Calculations on the third transition state in the aqueous cleavage of the Si-Si bond of SiHF-Si on an edge of a ten-atom cage cut from silicon and capped with H, as on a (100) face (a cluster model of silicon) by NH2O⁻ (3 further explicit waters, etchant at 1 mol/L, associative path; at this point: Si-Si breaks) with ωB97M-V/SMD//B3LYP-D4 yield a Wiberg index of the scissile Si–Si bond to the leaving group of 0.55, an IAO charge on the central Si atom of 1.15 e and an IAO charge on the leaving Si of -0.19 e.
With ωB97M-V/SMD//B3LYP-D4, we obtain for the intermediate in the aqueous cleavage of the Si-Si bond of Si(SiH3)(OH)2-SiH3 (a cluster model of silicon) by HF2⁻ (no further explicit waters, etchant at 1 mol/L, associative path; at this point: adduct) a Wiberg index of the scissile Si–Si bond to the leaving group of 0.90, an IAO charge on the central Si atom of 1.16 e, an IAO charge on the leaving Si of 0.29 e and a Si–F Wiberg index for the newly created bond of 0.41.
Calculations on the second transition state in the aqueous oxidation of the Si-Si bond of Si(OH)2-Si on an edge of a ten-atom cage cut from silicon and capped with H, as on a (100) face (a cluster model of silicon) by H2O2 with HCl (3 further explicit waters, etchant at 1 mol/L, its parts already together, multistep oxidation; at this point: H transfer) with ωB97M-V/SMD//B3LYP-D4 yield a Wiberg index of the scissile Si–Si bond to the leaving group of 0.91, an IAO charge on the central Si atom of 1.08 e and an IAO charge on the leaving Si of -0.03 e.
Calculations on the first transition state in the aqueous oxidation of the Si-Si bond of SiH(OSiH3)(SiH3)-SiH3 (a cluster model of silicon's native oxide) by H2SO5 (3 further explicit waters, etchant at 1 mol/L, its parts already together, multistep oxidation; at this point: Si-O forms and H transfer) with ωB97M-V/SMD//B3LYP-D4 yield a Wiberg index of the scissile Si–Si bond to the leaving group of 0.97, an IAO charge on the central Si atom of 0.62 e, an IAO charge on the leaving Si of 0.42 e and a WBI of the forming Si–O bond of 0.16.
With ωB97M-V/SMD//B3LYP-D4, we obtain for the first intermediate in the aqueous cleavage of the Si-Si bond of SiF3-SiF3 (a cluster model of silicon) by OH⁻ (3 further explicit waters, etchant at 1 mol/L, associative path; at this point: adduct) a Wiberg index of the scissile Si–Si bond to the leaving group of 0.78, an IAO charge on the central Si atom of 1.64 e, an IAO charge on the leaving Si of 1.53 e and a Si–O Wiberg index for the newly created bond of 0.72.
With ωB97M-V/SMD//B3LYP-D4, we obtain for the second transition structure in the aqueous cleavage of the silicon-silicon bond of Si(SiH$_3$)F$_2$-SiH$_3$ (a cluster model of silicon) by OH⁻ (no further explicit waters, etchant at 1 mol/L, associative path; at this point: Si-Si breaks) a Wiberg index of the scissile Si–Si bond to the leaving group of 0.15, an IAO charge on the central Si atom of 1.58 e and an IAO charge on the leaving Si of -0.28 e.
With ωB97M-V/SMD//B3LYP-D4, we obtain for the third transition state in the aqueous cleavage of the Si-Si bond of SiF3-SiH2CH3 (a cluster model of carbon-doped silicon) by HF2⁻ (3 further explicit waters, etchant at 1 mol/L, associative path; at this point: Si-Si breaks and 2 H transfers) a Wiberg index of the scissile Si–Si bond to the leaving group of 0.27, an IAO charge on the central Si atom of 1.96 e and an IAO charge on the leaving Si of 0.22 e.
Calculations on TS2 of the water-mediated Si-Si bond cleavage in aqueous solution for the silicon model cluster SiF$_3$-SiH$_2$SiH$_3$ (3 further explicit waters, in pure water, associative path; at this point: Si-Si breaks and 3 H transfers) with ωB97M-V/SMD//B3LYP-D4 yield a Wiberg index of the scissile Si–Si bond to the leaving group of 0.18, an IAO charge on the central Si atom of 2.06 e and an IAO charge on the leaving Si of -0.35 e.